Computed values

B19 TiPd in Pmma by GGA-PBEsol → magnetic moment 0.00 μB per atom
chalcanthite (CuSO4·5H2O) by optB86b-vdW → magnetic moment 0.05 μB per atom